TiTa2N3 (P-6) by revPBE => DOS near EF (about ±0.2 eV) 0.250 states/eV per atom
Zr2HfCN2 (P3m1), -1% biaxial strain in the (11-20) plane by LAK => DOS near EF (about ±0.2 eV) 0.273 states/eV per atom
GaSb3N4 (P-43m) by DFT (PBE) => DOS near EF (about ±0.2 eV) 0.433 states/eV per atom
SnHfTe4 (P-3m1) by rev-vdW-DF2 => DOS near EF (about ±0.2 eV) 0.361 states/eV per atom
body-centered cubic titanium by DFT-LDA => DOS near EF (about ±0.2 eV) 1.999 states/eV per atom, average vF 3.278 10⁵ m/s
PbSrHfNbO6 (F-43m), -1.5% biaxial strain in the (001) plane by DFT (PBE) => DOS near EF (about ±0.2 eV) 0.331 states/eV per atom
MgGeSi2N4 (I-4), at 4 GPa by DFT (PBEsol) (remark: doubtful) => DOS near EF (about ±0.2 eV) 0.046 states/eV per atom
ZrSiCSn, two-dimensional (2D) nanosheet, on the lattice of PbSiCSn by DFT (PBE) => DOS near EF (about ±0.2 eV) 1.196 states/eV per atom
CrFeSiGe (P21), +1% biaxial strain in the (100) plane by DFT-LDA => DOS near EF (about ±0.2 eV) 0.828 states/eV per atom, spin polarisation in the vicinity of the Fermi level -26.58 %, maximum site-projected spin moment 0.895 μ_B
AlGa3N2Sb2 (Cmm2) by DFT-LDA => DOS near EF (about ±0.2 eV) 0.302 states/eV per atom
MoTaC2 (P-3m1) by DFT (PBEsol) => DOS near EF (about ±0.2 eV) 0.555 states/eV per atom, average vF 3.982 10⁵ m/s, modulus of rigidity (Hill average) 203.7 GPa, polycrystalline Young's modulus (Hill) 508.1 GPa, C11 539.1 GPa, C12 143.9 GPa
MoNbCr2N4 (P3m1) by DFT-LDA => DOS near EF (about ±0.2 eV) 0.490 states/eV per atom
Cu4AgIr (Pm) by DFT (PBEsol) => DOS near EF (about ±0.2 eV) 0.551 states/eV per atom
PbSi2CGe2 (P3m1), +1.6% biaxial strain in the (0001) plane by rVV10 => DOS near EF (about ±0.2 eV) 0.250 states/eV per atom, strain energy 4.813 meV per atom, average of the two in-plane principal stresses (tension taken as positive) 2.518 GPa
WO2Cl (P4/mmm) by PW91 => DOS near EF (about ±0.2 eV) 0.399 states/eV per atom, average vF 5.706 10⁵ m/s
PtTiSi2 (P21/m), +2.25% biaxial strain in the (001) plane, other dimensions held by DFT (PBEsol) => DOS near EF (about ±0.2 eV) 0.379 states/eV per atom, strain energy 15.81 meV per atom, average of the two in-plane principal stresses (tension taken as positive) 7.137 GPa
A15 IrTi3 by DFT (PBE) => DOS near EF (about ±0.2 eV) 1.396 states/eV per atom
MnP-type nickel monosilicide (Pnma), -1% uniaxial strain along [001] by DFT (PBE) => DOS near EF (about ±0.2 eV) 0.276 states/eV per atom, strain energy 0.513 meV per atom, uniaxial stress (+ tensile, − compressive) -1.413 GPa
In2MgLi (F-43m) by optB88-vdW => DOS near EF (about ±0.2 eV) 0.510 states/eV per atom, average vF 9.308 10⁵ m/s
Sn4C3Ge (P3m1), -1.2% biaxial strain in the (11-20) plane by rev-vdW-DF2 => DOS near EF (about ±0.2 eV) 0.219 states/eV per atom, strain energy 3.213 meV per atom, average of the two in-plane principal stresses (tension taken as positive) -1.965 GPa
ordered Ta0.25Nb0.75N (Pm), -1% uniaxial strain along [010] by DFT (PBE) => DOS near EF (about ±0.2 eV) 0.296 states/eV per atom
Sn3RhLa (I4mm) by WC => DOS near EF (about ±0.2 eV) 0.375 states/eV per atom
ordered Sn0.25Si0.75 (P3m1), on the lattice of GeSi3 by DFT (PBE) => DOS near EF (about ±0.2 eV) 0.117 states/eV per atom
Ni4Si3Ge (Pm) by DFT (PBE) => DOS near EF (about ±0.2 eV) 0.302 states/eV per atom